Simulation summary

compound	space group	case	theory	remark	result
InGaZnO4 in the amorphous phase	-	O atom (bonded to 3 In; 3.12 Å from the defect) at interstitial H (charge -1; as a hydroxyl; nearest metals Ga at 2.4 Å, In at 2.6 Å, Ga at 2.7 Å, Zn at 2.8 Å and In at 3.3 Å)	LAK on r2SCAN geometries	such values missed their lab check; a learned potential made the glass; it may ionize in a larger cell; metals trap two of the electrons, and in HSE06 such forms are almost never as stable as charge +1	quadrupole coupling C_Q of ¹⁷O 4.92 MHz
gas-phase reaction WMe6 + H2O → WMe5(OH) + CH4	-	-	ωB97M-V//PBE0-D3(BJ)	not checked against measurements; the barrier from the reactants' complex may be much higher	activation enthalpy at 298 K (one step, from separated reactants) 38.7 kJ/mol; Gibbs energy of activation at 298 K and 1 bar (one step, from separated reactants) 89 kJ/mol; Gibbs energy of activation at 500 K and 1 bar (one step, from separated reactants) 123 kJ/mol; Gibbs energy of activation at 700 K and 1 bar (one step, from separated reactants) 156 kJ/mol
reaction AlCl* → Al* + Cl* on Al/Ni-terminated NiAl(110) precovered with 10.7 O per nm²	-	simulation cell of 0.94 nm² in the surface plane	RPBE//rev-vdW-DF2	this method puts whole depositions too far uphill; the surface itself rearranges	reaction energy (each species adsorbed separately) 1.72 eV
brookite TiO2 supercell of 16 formula units with 2 Ti replaced by Gd and 1 O removed	-	lowest-energy config. found, stress σ = 0, s.g. P1	r2SCAN+rVV10	not checked against measurements; the brookite cell is partly reconstructed; the brookite cell's phonons weren't tested	shortest lattice constant 5.230 Å; middle lattice constant 5.536 Å; longest lattice constant 9.531 Å; volume per formula unit 34.47 Å³; largest displacement from an ideal site 0.66 Å
gas-phase reaction MoO2Br2 + Si(OOH)(OSiH3)3 → MoO(OOSi(OSiH3)3)(OH)Br2	-	second reactant: a molecular model of a hydroperoxide; surface modeled: silica	transition-state theory with Eckart tunneling on ωB97M-V//ωB97X-D3(BJ)	not checked against measurements; another of the model's groups binds in the highest saddle, which may lie too low	log10 of the reaction probability per collision (100 °C, high-pressure limit) -16.0; log10 of the reaction probability per collision (200 °C, high-pressure limit) -14.4; log10 of the reaction probability per collision (300 °C, high-pressure limit) -13.3; log10 of the reaction probability per collision (400 °C, high-pressure limit) -12.5
hydroxylated m-ZrO2(-111) with 4.5 bridging OH/nm²	-	tetrakis(dimethylamido)zirconium adsorbed, lateral cell area: 1.33 nm²	r2SCAN+rVV10	includes a rearrangement of the surface	change in the cell's dipole moment on adsorption (positive if its positive end points outward) 0.26 e Å; zero-point correction to the adsorption energy 0.22 eV; harmonic entropy of adsorption (250 °C, 1 bar) -337 J/(mol K)
Ru(0001), with a quarter layer of O in hcp hollows (2×2)	-	C atom (in C2H5; bonded to 2 H and C, and to 2 Ru of the surface) of the adsorbed product of the step ZnEt2 → ZnEt* + Et*, coverage 0.99 per nm²	r2SCAN+rVV10	the product may have lower forms	shortest bond length C-H 1.09 Å; longest bond length C-H 1.12 Å; bond length C-C 1.51 Å; shortest bond length C-Ru (to the surface) 2.18 Å; longest bond length C-Ru (to the surface) 2.39 Å; height above the adsorbate-free surface's top heavy atom 0.8 Å
an O vacancy near the interface of amorphous Al2O3 on amorphous InGaZnO4	-	5.1 Å into the amorphous Al2O3 from interface 1	TASK	one site in one model; one charge is only metastable; a nearby site is lower; a lower state of another sort isn't counted; a lower structure may be missing; the same calculation in HSE06 missed its lab check	transition level above valence band of amorphous InGaZnO4 (+2/+1) 2.96 eV; transition level above valence band of amorphous InGaZnO4 (+2/0) 2.86 eV
clean Mo(110)	-	reaction Mo(NMe2)4 → C8H23MoN4* + H* (by C-H scission; Mo(NMe2)4 = tetrakis(dimethylamido)molybdenum) at a full inhibitor layer of butanethiol (bound by BuSH → C4H9S* + ½ H2; 5.9 per nm²), less one molecule per cell,, 1.54 nm² supercell, gas pressure 10 Pa	transition-state theory on r2SCAN+rVV10	not checked against measurements; a higher saddle may lie on the way; a product has no bond to the surface, and might desorb; an unconfirmed saddle; with estimated vibrations	log10 of the reverse rate constant in s⁻¹ (250 °C) -9.6
CuAl2	I4/mcm	interstitial N	PBEsol + defect scattering theory	not checked against measurements	residual resistivity in the dilute limit (averaged over directions) 9.85 μΩ cm per at.%
CCHCHCCHO* dissociation into CHCHCCHO* and C* on Ir(111)	-	-	r2SCAN+rVV10//rev-vdW-DF2	not checked against measurements	reaction energy (each species adsorbed separately) -0.07 eV
the gas-phase dissociative ionization e⁻ + MoMe6 → MoMe5⁺ (rearranged) + CH3 + 2 e⁻	-	-	B2GP-PLYP-D3(BJ)//ωB97X-D3(BJ)	not checked against measurements	thermochemical threshold energy at 0 K 7.68 eV
Sc+Ta co-substituted HfO2 with the tetragonal P42/nmc structure (cation-site fractions: 6.25% Sc, 6.25% Ta)	-	zero stress, one Hf28Sc2Ta2O64 special quasirandom structure (SQS)	HSE06	not checked against measurements; the tetragonal cell is distorted, and is tetragonal only on average	shortest edge of the pseudocubic cell 5.060 Å; middle edge of the pseudocubic cell 5.065 Å; longest edge of the pseudocubic cell 5.192 Å
ZrF4 adsorbed on Si-terminated ZrSi2(021) (axes c < a < b)	-	-	rev-vdW-DF2	-	shortest bond from adsorbate Zr to surface Si 2.77 Å; shortest bond from adsorbate Zr to surface Zr 3.49 Å; shortest bond from adsorbate F to surface Zr 2.21 Å; longest Zr-F bond length within the adsorbate 2.10 Å
amorphous Al2O3 surface with an OH density of 7.2 nm⁻²	-	reaction [C4H9O3P]H* + MoF6 → [C4H9O3P]MoF5* + HF at a full inhibitor layer of butylphosphonic acid (bound by BuPO3H2 + OH* → PC4H10O3* + H2O; 5.4 per nm²), less one molecule per cell,, lateral cell area: 1.11 nm²	HSE06-D3(BJ)//r2SCAN+rVV10	not checked against measurements; one patch of a glass that a learned potential made; the reference layer relaxed to a lower form; the slab has a lower form	reaction energy (from the separated reactants to the separated products) -0.53 eV
amorphous TiO2 surface with an OH density of 4.1 nm⁻²	-	reaction O-H* + MoO2Br2 → O-MoO2Br* + HBr, 1.46 nm² supercell, gas pressure 10 Pa	transition-state theory on rev-vdW-DF2//r2SCAN+rVV10	not checked against measurements; one patch of a glass that a learned potential made	Arrhenius activation energy of desorption of the gaseous product (250 °C) 0.30 eV; log10 of the rate constant of desorption of the gaseous product in s⁻¹ (250 °C) 12.3